First-principles data

Q: What does r2SCAN+U give for NiLaB3O7 (space group Cmme, No. 67)?
A: The square root of the per-axis mean-square displacement (MSD) of La at 298 K is 0.065 Å, the square root of the per-axis mean-square displacement (MSD) of Ni at 298 K is 0.058 Å, the square root of the per-axis mean-square displacement (MSD) of B at 298 K is 0.059 Å and the square root of the per-axis mean-square displacement (MSD) of O at 298 K is 0.063 Å.

Q: What does DFT-r2SCAN give for SrTiF6·2H2O (space group P21/c, No. 14)?
A: The square root of the per-axis mean-square displacement (MSD) of Sr at 298 K is 0.115 Å, the square root of the per-axis mean-square displacement (MSD) of Ti at 298 K is 0.107 Å, the square root of the per-axis mean-square displacement (MSD) of O at 298 K is 0.151 Å, the square root of the per-axis mean-square displacement (MSD) of H at 298 K is 0.221 Å and the square root of the per-axis mean-square displacement (MSD) of F at 298 K is 0.167 Å.

Task: estimate the DFT-r2SCAN result for InCuSiS4 (space group I-4, No. 82).
Answer: square root of the per-axis mean-square displacement (MSD) of Cu at 298 K 0.127 Å, square root of the per-axis mean-square displacement (MSD) of In at 298 K 0.104 Å, square root of the per-axis mean-square displacement (MSD) of Si at 298 K 0.093 Å and square root of the per-axis mean-square displacement (MSD) of S at 298 K 0.104 Å

Task: estimate the r2SCAN+U+rVV10 result for cesium hexachlorotungstate(V) (space group C2/c, No. 15).
Answer: square root of the per-axis mean-square displacement (MSD) of Cs at 298 K 0.166 Å, square root of the per-axis mean-square displacement (MSD) of W at 298 K 0.130 Å and square root of the per-axis mean-square displacement (MSD) of Cl at 298 K 0.165 Å

Q: What does r2SCAN+rVV10 give for WMoTe2S2 (space group P-6m2)?
A: The square root of the per-axis mean-square displacement (MSD) of W at 298 K is 0.066 Å, the square root of the per-axis mean-square displacement (MSD) of Mo at 298 K is 0.070 Å, the square root of the per-axis mean-square displacement (MSD) of Te at 298 K is 0.074 Å and the square root of the per-axis mean-square displacement (MSD) of S at 298 K is 0.076 Å.

Q: What does r2SCAN+rVV10 give for InYBa2Te5 (space group Cmc21, No. 36)?
A: The square root of the per-axis mean-square displacement (MSD) of Ba at 298 K is 0.121 Å, the square root of the per-axis mean-square displacement (MSD) of Y at 298 K is 0.111 Å, the square root of the per-axis mean-square displacement (MSD) of In at 298 K is 0.127 Å and the square root of the per-axis mean-square displacement (MSD) of Te at 298 K is 0.116 Å.

Task: estimate the DFT-r2SCAN result for AgBS2 (space group R3c, No. 161).
Answer: square root of the per-axis mean-square displacement (MSD) of Ag at 298 K 0.206 Å, square root of the per-axis mean-square displacement (MSD) of B at 298 K 0.138 Å and square root of the per-axis mean-square displacement (MSD) of S at 298 K 0.156 Å

Task: estimate the r2SCAN+U result for gillespite II (FeBaSi4O10).
Answer: square root of the per-axis mean-square displacement (MSD) of Ba at 298 K 0.114 Å, square root of the per-axis mean-square displacement (MSD) of Fe at 298 K 0.090 Å, square root of the per-axis mean-square displacement (MSD) of Si at 298 K 0.080 Å and square root of the per-axis mean-square displacement (MSD) of O at 298 K 0.121 Å

Q: What does DFT-r2SCAN give for RuNiHf2Sb2 (space group I-42d, No. 122)?
A: The square root of the per-axis mean-square displacement (MSD) of Hf at 298 K is 0.062 Å, the square root of the per-axis mean-square displacement (MSD) of Ni at 298 K is 0.069 Å, the square root of the per-axis mean-square displacement (MSD) of Ru at 298 K is 0.058 Å and the square root of the per-axis mean-square displacement (MSD) of Sb at 298 K is 0.063 Å.

Q: What does DFT-r2SCAN give for MoZnMg2N4 (space group I-42m, No. 121)?
A: The square root of the per-axis mean-square displacement (MSD) of Mg at 298 K is 0.076 Å, the square root of the per-axis mean-square displacement (MSD) of Zn at 298 K is 0.081 Å, the square root of the per-axis mean-square displacement (MSD) of Mo at 298 K is 0.057 Å and the square root of the per-axis mean-square displacement (MSD) of N at 298 K is 0.074 Å.

Task: estimate the DFT-r2SCAN result for B2 RuSc.
Answer: square root of the per-axis mean-square displacement (MSD) of Sc at 298 K 0.076 Å and square root of the per-axis mean-square displacement (MSD) of Ru at 298 K 0.072 Å

Q: What does r2SCAN+U give for SnNiCu2O4 (space group P2/m, No. 10)?
A: The square root of the per-axis mean-square displacement (MSD) of Cu at 298 K is 0.111 Å, the square root of the per-axis mean-square displacement (MSD) of Ni at 298 K is 0.070 Å, the square root of the per-axis mean-square displacement (MSD) of Sn at 298 K is 0.064 Å and the square root of the per-axis mean-square displacement (MSD) of O at 298 K is 0.076 Å.

Task: estimate the DFT-r2SCAN result for potassium heptafluoroprotactinate(V) (space group C2/c, No. 15).
Answer: square root of the per-axis mean-square displacement (MSD) of K at 298 K 0.147 Å, square root of the per-axis mean-square displacement (MSD) of Pa at 298 K 0.100 Å and square root of the per-axis mean-square displacement (MSD) of F at 298 K 0.147 Å

Task: estimate the r2SCAN+rVV10 result for Hg3MgTe4 (space group I-42m, No. 121).
Answer: square root of the per-axis mean-square displacement (MSD) of Mg at 298 K 0.156 Å, square root of the per-axis mean-square displacement (MSD) of Hg at 298 K 0.206 Å and square root of the per-axis mean-square displacement (MSD) of Te at 298 K 0.152 Å

Q: What does DFT-r2SCAN give for Co3Fe3Si2 (space group R3m, No. 160)?
A: The square root of the per-axis mean-square displacement (MSD) of Fe at 298 K is 0.056 Å, the square root of the per-axis mean-square displacement (MSD) of Co at 298 K is 0.057 Å and the square root of the per-axis mean-square displacement (MSD) of Si at 298 K is 0.062 Å.

Q: What does DFT-r2SCAN give for Ga3Cs (space group I-4m2, No. 119)?
A: The square root of the per-axis mean-square displacement (MSD) of Cs at 298 K is 0.124 Å and the square root of the per-axis mean-square displacement (MSD) of Ga at 298 K is 0.107 Å.

Task: estimate the r2SCAN+rVV10 result for SnMg2SiAs4 (space group I-4, No. 82).
Answer: square root of the per-axis mean-square displacement (MSD) of Mg at 298 K 0.118 Å, square root of the per-axis mean-square displacement (MSD) of Sn at 298 K 0.100 Å, square root of the per-axis mean-square displacement (MSD) of Si at 298 K 0.094 Å and square root of the per-axis mean-square displacement (MSD) of As at 298 K 0.101 Å

Q: What does DFT-r2SCAN give for MoSc6O12 (space group R-3, No. 148)?
A: The square root of the per-axis mean-square displacement (MSD) of Sc at 298 K is 0.072 Å, the square root of the per-axis mean-square displacement (MSD) of Mo at 298 K is 0.058 Å and the square root of the per-axis mean-square displacement (MSD) of O at 298 K is 0.080 Å.

Task: estimate the DFT-r2SCAN result for Fe6Ge2Si (space group P-62m, No. 189).
Answer: square root of the per-axis mean-square displacement (MSD) of Fe at 298 K 0.078 Å, square root of the per-axis mean-square displacement (MSD) of Ge at 298 K 0.075 Å and square root of the per-axis mean-square displacement (MSD) of Si at 298 K 0.073 Å

Task: estimate the DFT-r2SCAN result for Ga7BN8 (space group Cm).
Answer: square root of the per-axis mean-square displacement (MSD) of Ga at 298 K 0.057 Å, square root of the per-axis mean-square displacement (MSD) of B at 298 K 0.066 Å and square root of the per-axis mean-square displacement (MSD) of N at 298 K 0.060 Å

Task: estimate the DFT-r2SCAN result for SnIrMnTi (space group F-43m, No. 216).
Answer: square root of the per-axis mean-square displacement (MSD) of Ti at 298 K 0.077 Å, square root of the per-axis mean-square displacement (MSD) of Mn at 298 K 0.100 Å, square root of the per-axis mean-square displacement (MSD) of Ir at 298 K 0.091 Å and square root of the per-axis mean-square displacement (MSD) of Sn at 298 K 0.087 Å

Task: estimate the DFT-r2SCAN result for AlCr2 (space group I4/mmm, No. 139).
Answer: square root of the per-axis mean-square displacement (MSD) of Cr at 298 K 0.060 Å and square root of the per-axis mean-square displacement (MSD) of Al at 298 K 0.067 Å

Q: What does DFT-r2SCAN give for TlKO2 (space group R-3m, No. 166)?
A: The square root of the per-axis mean-square displacement (MSD) of K at 298 K is 0.109 Å, the square root of the per-axis mean-square displacement (MSD) of Tl at 298 K is 0.079 Å and the square root of the per-axis mean-square displacement (MSD) of O at 298 K is 0.093 Å.

Q: What does DFT-r2SCAN give for AgSrF4 (space group I4/mcm, No. 140)?
A: The square root of the per-axis mean-square displacement (MSD) of Ag at 298 K is 0.098 Å, the square root of the per-axis mean-square displacement (MSD) of Sr at 298 K is 0.091 Å and the square root of the per-axis mean-square displacement (MSD) of F at 298 K is 0.125 Å.

Task: estimate the DFT-r2SCAN result for In2NiCa (space group Cmcm, No. 63).
Answer: square root of the per-axis mean-square displacement (MSD) of Ca at 298 K 0.104 Å, square root of the per-axis mean-square displacement (MSD) of Ni at 298 K 0.094 Å and square root of the per-axis mean-square displacement (MSD) of In at 298 K 0.094 Å

Task: estimate the DFT-r2SCAN result for Cu2YO4 (space group C2/c, No. 15).
Answer: square root of the per-axis mean-square displacement (MSD) of Y at 298 K 0.064 Å, square root of the per-axis mean-square displacement (MSD) of Cu at 298 K 0.065 Å and square root of the per-axis mean-square displacement (MSD) of O at 298 K 0.074 Å

Task: estimate the DFT-r2SCAN result for delafossite cuprous aluminate (space group R-3m, No. 166).
Answer: square root of the per-axis mean-square displacement (MSD) of Cu at 298 K 0.086 Å, square root of the per-axis mean-square displacement (MSD) of Al at 298 K 0.058 Å and square root of the per-axis mean-square displacement (MSD) of O at 298 K 0.062 Å

Task: estimate the DFT-r2SCAN result for orthorhombic manganese germanium nitride.
Answer: square root of the per-axis mean-square displacement (MSD) of Mn at 298 K 0.077 Å, square root of the per-axis mean-square displacement (MSD) of Ge at 298 K 0.059 Å and square root of the per-axis mean-square displacement (MSD) of N at 298 K 0.070 Å

Q: What does DFT-r2SCAN give for IrP3O9 (space group P-1)?
A: The square root of the per-axis mean-square displacement (MSD) of Ir at 298 K is 0.071 Å, the square root of the per-axis mean-square displacement (MSD) of P at 298 K is 0.079 Å and the square root of the per-axis mean-square displacement (MSD) of O at 298 K is 0.103 Å.

Q: What does DFT-r2SCAN give for NdLiP4N8 (space group Pnma, No. 62)?
A: The square root of the per-axis mean-square displacement (MSD) of Li at 298 K is 0.095 Å, the square root of the per-axis mean-square displacement (MSD) of Nd at 298 K is 0.068 Å, the square root of the per-axis mean-square displacement (MSD) of P at 298 K is 0.052 Å and the square root of the per-axis mean-square displacement (MSD) of N at 298 K is 0.069 Å.

Task: estimate the DFT-r2SCAN result for Ca2RhTiO6 (space group P21/c).
Answer: square root of the per-axis mean-square displacement (MSD) of Ca at 298 K 0.082 Å, square root of the per-axis mean-square displacement (MSD) of Rh at 298 K 0.049 Å, square root of the per-axis mean-square displacement (MSD) of Ti at 298 K 0.063 Å and square root of the per-axis mean-square displacement (MSD) of O at 298 K 0.078 Å

Q: What does DFT-r2SCAN give for Na2Si2O5 (space group P21/c)?
A: The square root of the per-axis mean-square displacement (MSD) of Na at 298 K is 0.112 Å, the square root of the per-axis mean-square displacement (MSD) of Si at 298 K is 0.076 Å and the square root of the per-axis mean-square displacement (MSD) of O at 298 K is 0.099 Å.